First-principles data

crystal; space group; functional; result
monoclinic Cs2Se2O5; Cm; r2SCAN+rVV10 shifted to the HSE06 gap; "n(0) 1.76; electronic part of the relative permittivity (ε_el) 3.10; refractive index at a wavelength of 589 nm 1.79; long-wavelength birefringence 0.139; optical anisotropy Δn (589 nm) 0.148; Abbe value 35"
tetragonal CoMnTeO6; P42nm; r2SCAN+U shifted to the HSE06 gap; "n(0) 2.66; electronic part of the relative permittivity (ε_el) 7.09; refractive index at a wavelength of 589 nm 3.33; long-wavelength birefringence 0.075; optical anisotropy Δn (589 nm) 0.346; photon energy hν at the 1 per micron onset of direct absorption 1.40 eV"
monoclinic Rb2LaDySe4; P2/m; r2SCAN+rVV10 shifted to the HSE06 gap; "n(0) 2.25; electronic part of the relative permittivity (ε_el) 5.07; refractive index at a wavelength of 589 nm 2.40; long-wavelength birefringence 0.116; optical anisotropy Δn (589 nm) 0.160; Abbe value 11"
BaAlSbSe4; P21/m; r2SCAN+rVV10 shifted to the HSE06 gap; "n(0) 2.61; electronic part of the relative permittivity (ε_el) 6.82; refractive index at a wavelength of 589 nm 2.89; long-wavelength birefringence 0.030; optical anisotropy Δn (589 nm) 0.086; photon energy hν at the 1 per micron onset of direct absorption 2.59 eV"
monoclinic Li4GdSbO6; C2; r2SCAN shifted to the HSE06 gap; "n(0) 1.82; electronic part of the relative permittivity (ε_el) 3.30; refractive index at a wavelength of 589 nm 1.84; long-wavelength birefringence 0.051; optical anisotropy Δn (589 nm) 0.054; Abbe value 44"
monoclinic Y(SH)2Cl; P21/m; r2SCAN+rVV10 shifted to the HSE06 gap; "n(0) 2.04; electronic part of the relative permittivity (ε_el) 4.17; refractive index at a wavelength of 589 nm 2.10; long-wavelength birefringence 0.042; optical anisotropy Δn (589 nm) 0.056; Abbe value 24"
SrCa2V2O8; R-3; r2SCAN shifted to the HSE06 gap; "n(0) 1.98; electronic part of the relative permittivity (ε_el) 3.91; refractive index at a wavelength of 589 nm 2.02; long-wavelength birefringence 0.029; optical anisotropy Δn (589 nm) 0.032; Abbe value 31"
BaU2O7; I41/amd; r2SCAN shifted to the HSE06 gap with spin–orbit coupling; "n(0) 2.03; electronic part of the relative permittivity (ε_el) 4.13; refractive index at a wavelength of 589 nm 2.08; long-wavelength birefringence 0.251; optical anisotropy Δn (589 nm) 0.269; Abbe value 27"
triclinic AuCl2; P-1; r2SCAN+rVV10 shifted to the HSE06 gap; "n(0) 2.63; electronic part of the relative permittivity (ε_el) 6.93; refractive index at a wavelength of 589 nm 2.56; long-wavelength birefringence 1.089; optical anisotropy Δn (589 nm) 1.361; photon energy hν at the 1 per micron onset of direct absorption 1.81 eV"
tetragonal double perovskite Sr2CdWO6; -; r2SCAN shifted to the HSE06 gap; "n(0) 2.06; electronic part of the relative permittivity (ε_el) 4.24; refractive index at a wavelength of 589 nm 2.11; long-wavelength birefringence 0.006; optical anisotropy Δn (589 nm) 0.002; Abbe value 27"
C24H40O2; P-1; r2SCAN+rVV10 shifted to the HSE06 gap; "n(0) 1.64; electronic part of the relative permittivity (ε_el) 2.68; refractive index at a wavelength of 589 nm 1.65; long-wavelength birefringence 0.111; optical anisotropy Δn (589 nm) 0.125; Abbe value 49"
Rb2MgHf2Se6; C2/m; r2SCAN+rVV10 shifted to the HSE06 gap; "n(0) 2.45; electronic part of the relative permittivity (ε_el) 6.00; refractive index at a wavelength of 589 nm 2.71; long-wavelength birefringence 0.228; optical anisotropy Δn (589 nm) 0.391; photon energy hν at the 1 per micron onset of direct absorption 2.75 eV"
K2Mg(CO3)2; R-3m; r2SCAN shifted to the HSE06 gap; "n(0) 1.59; electronic part of the relative permittivity (ε_el) 2.52; refractive index at a wavelength of 589 nm 1.60; long-wavelength birefringence 0.149; optical anisotropy Δn (589 nm) 0.157; Abbe value 74"
rhombohedral IrF3; R-3c; r2SCAN shifted to the HSE06 gap; "n(0) 2.01; electronic part of the relative permittivity (ε_el) 4.03; refractive index at a wavelength of 589 nm 2.10; long-wavelength birefringence 0.045; optical anisotropy Δn (589 nm) 0.056; Abbe value 13"
rhombohedral CsLaCo2Br8; R-3; r2SCAN+U+rVV10 shifted to the HSE06 gap; "n(0) 1.84; electronic part of the relative permittivity (ε_el) 3.39; refractive index at a wavelength of 589 nm 1.89; long-wavelength birefringence 0.029; optical anisotropy Δn (589 nm) 0.037; Abbe value 26"
CsI3; Pnma; r2SCAN+rVV10 shifted to the HSE06 gap; "n(0) 2.27; electronic part of the relative permittivity (ε_el) 5.14; refractive index at a wavelength of 589 nm 2.57; long-wavelength birefringence 0.773; optical anisotropy Δn (589 nm) 1.179; Abbe value 4.0"